First-principles data

DFT (r2SCAN) gives polar orthorhombic HfO2 (space group 29) with cation-site Sr at 3.12% and compensating O vacancies on 1.56% of the O sublattice (ε = +1% (biaxial), (111) film, Hf31SrO63 SQS supercell, uniform P reversal along the tetragonal-mediated path) (remark: the same calculation in r2SCAN+rVV10 missed its lab check; the tetragonal structure is distorted; real films switch at far lower fields) an intrinsic E_c from the steepest slope of the path (forward) of 16.3 MV/cm and an E_c (intrinsic, max. path slope, backward) of 7.9 MV/cm. DFT (r2SCAN) gives a freestanding NW (wire axis ∥ [100], D = 0.45 nm) of Al (Fm-3m, cubic) (periodic cell of 4 atoms, current parallel to the wire, at 300 K) (remark: not checked against measurements; magnetic here, unlike the bulk, perhaps spuriously; another spin state competes) a G_ball (ΔE_F = -0.2 eV) of 3.85 G₀, a G_ball (ΔE_F = -0.1 eV) of 1.63 G₀, a G_ball (ΔE_F = +0.1 eV) of 1.86 G₀ and a G_ball (ΔE_F = +0.2 eV) of 3.90 G₀. PBE0-D3(BJ)//ωB97X-D3(BJ) predicts that gaseous HfMe(NMe2) (name: (dimethylamido)(methyl)hafnium) (remark: not checked against measurements; the spin-orbit correction may lower a closed shell slightly too much; more diffuse functions might bind the anion more) has an adiabatic electron affinity EA_ad of 0.27 eV. r2SCAN+rVV10 gives isolated Ga atom on free-standing monolayer h-BN with a 55-77 Stone-Wales defect (adsorbed state for incidence from below) (remark: the atom heals the defect) an atoms-in-molecules (AIM) charge on Ga of 0.34 e, a Hirshfeld spin moment of Ga of 0.41 μ_B, a total magnetic moment of 1 μ_B, a r_min(Ga–N) of 2.48 Å and a r_min(Ga–B) of 2.54 Å. r2SCAN with HSE06 band edges predicts that an interstitial Zn atom in TiZrPb2O6 (R3m, rhombohedral) (using elemental reference phases for the atomic chemical potentials) (remark: a lower state may be missing; not checked against measurements) has a formation energy for E_F in the middle of the band gap of 0.68 eV and a favoured charge state with the Fermi energy at the middle of the band gap of 2 e. PBEsol ΔSCF on r2SCAN+rVV10 geometries predicts that an N atom (bonded to 3 Si) of intact adsorbed trisilylamine on Mo(110), with half a layer of O in threefold hollows (2×1) (coverage 0.89 per nm²) (remark: not checked against measurements; at best metastable, as a reacted form is lower) has a N 1s BE shift from N with 3 bonded Si neighbors in SiH3(NSi2H6) vapor (WF of the adsorbate-free surface added) of -0.69 eV. transition-state theory on r2SCAN+rVV10 (no better than guessing on published processes) predicts that the initial uptake of tricarbonyl(trimethylenemethane)ruthenium after the inhibitor trimethoxy(propyl)silane (100 Pa; a full layer wherever it stays) on bare TiN(100) versus amorphous SiO2 with 4.1 OH per nm² (precursor at 10 Pa) (remark: this method missed its lab check on sticking probabilities; first steps on ideal surfaces, not a film's selectivity; one patch of a glass that a learned potential made; the limits are for a further step that takes 1 s or no time; the reference surface relaxed to a lower form; the slab has a lower form; this approach missed its lab check on selectivity) has a lower limit of the base-10 logarithm of the rate of uptake on TiN(100) relative to that on SiO2 at 150 °C of -12.6, a lower limit of the base-10 logarithm of the rate of uptake on TiN(100) relative to that on SiO2 at 250 °C of 3.7, a lower limit of the base-10 logarithm of the rate of uptake on TiN(100) relative to that on SiO2 at 350 °C of 1.2, an upper bound on log10(r_TiN(100)/r_SiO2) at 150 °C of 0.3, an upper bound on log10(r_TiN(100)/r_SiO2) at 250 °C of 8.7 and an upper bound on log10(r_TiN(100)/r_SiO2) at 350 °C of 10.1. binary-encounter-Bethe (BEB) theory on Hartree-Fock orbitals with an ωB97M-V threshold predicts that gaseous Si(O)H (name: hydridooxosilicon) (remark: not checked against measurements) has an electron-impact total ionization cross section (TICS) at 10 eV of 0.0198 Å², an electron-impact total ionization cross section (TICS) at 12 eV of 0.182 Å², an electron-impact total ionization cross section (TICS) at 15 eV of 0.710 Å², an electron-impact total ionization cross section (TICS) at 20 eV of 1.81 Å², an electron-impact total ionization cross section (TICS) at 30 eV of 3.38 Å² and an electron-impact total ionization cross section (TICS) at 50 eV of 4.62 Å². hybrid DFT (HSE06) predicts that a complex of a Si-for-Al substitution and an Al vacancy defect in sapphire (Al2O3) (charge 0, spin 1, about C1 symmetry, nucleus: Al with 6 O at 1.82 to 2.00 Å, 1.94 Å from the atom with the most spin) has an e²qQ/h of ²⁷Al of 3.38 MHz, a η_Q of 0.49, an integrated spin magnetization in the atom's Voronoi volume of -0.006 electrons, a site-projected net spin of s character (PAW sphere) of -0.003 electrons, a local p-channel spin population (PAW-sphere projection) of -0.004 electrons and a d-orbital spin population in the atom's PAW sphere of -0.001 electrons. r2SCAN-D4//ωB97X-D3(BJ) predicts that the gas-phase dissociative electron attachment e⁻ + GaH(OMe) → GaH + OCH3⁻ (remark: not checked against measurements) has an E_th (thermochemical, 0 K) of 1.02 eV. ωB97M-V//ωB97X-D3(BJ) gives the gas-phase dissociation Mo(O)Me⁻ → MoMe⁻ + O (remark: not checked against measurements; a ground state's spin is unsure) a dissociation energy (T = 0 K) of 6.48 eV. transition-state theory on optB88-vdW//r2SCAN+rVV10 gives (dimethylamino)trimethylsilane adsorbed on O-covered TiN(111) (1 ML O in the sites the next N layer would occupy), 1/3 of the O carrying H (10 Pa gas pressure, 0.93 nm² cell) (remark: not checked against measurements) a log10 of the equilibrium fractional coverage by the intact molecule at 250 °C, ignoring reactions of -1.9. PBEsol (partly with r2SCAN force constants) + T-matrix and Boltzmann transport predicts that Ag on C's site in C (Fd-3m) (neutral, 3 unpaired electrons, 1e20 defects/cm³) (remark: the same calculation in r2SCAN missed its lab check; leaves out scattering by the defect's spin or reorientation; from a small supercell, whose images affect the defect strongly) has a κ_L reduction at 300 K of 78 % and a defect contribution to the thermal resistivity at 300 K of 1.5 m K/kW. r2SCAN+rVV10 predicts that the etch step *Hf + *NH2 + HCl(g) + H2O(g) → *Hf-Cl + H2O(g) + NH3(g) (HCl turning NH2 into NH3, with H2O as the proton's relay) on aminated m-HfO2(001) with 3.8 bridging NH2 and 3.8 bridging OH per nm² (1.06 nm² supercell) (remark: the surface is metastable, as it has a lower form) has a zero-point vibrational energy correction to the barrier from the adsorbed state of -0.03 eV, a ZPE(TS) − ZPE(separated reactants) of 0.13 eV, a ZPE correction to the coadsorption energy of the two reactant molecules before reaction of 0.16 eV and a zero-point energy correction to the reaction energy, from separated reactants to separated products of 0.04 eV. B3LYP-D4/C-PCM gives the wet chemical oxidation of the In-P bond in InP (cluster model In(OH)2(H2O)-PH2) by HO2⁻ in water (3 extra explicit H2O, [etchant] = 1 M, multistep oxidation pathway) (remark: this method missed its lab check; B3LYP-D4 and ωB97M-V disagree, so the saddle may be misplaced; the metal has fewer neighbors than in many solids, so may react far more easily than its film; the metal may hold too few waters; ωB97M-V's barriers on metals are below measured ones) a Gibbs free energy increase at 25 °C between the two points that define the ωB97M-V barrier of 85.0 kJ mol⁻¹. PBE0-D3(BJ)//ωB97X-D3(BJ) gives the gas-phase dissociative ionization e⁻ + Zr(CH2tBu)Cl3 → Zr(CH2tBu)Cl2⁺ (rearranged) + Cl + 2 e⁻ (remark: not checked against measurements) an E_th (thermochemical, 0 K) of 11.29 eV.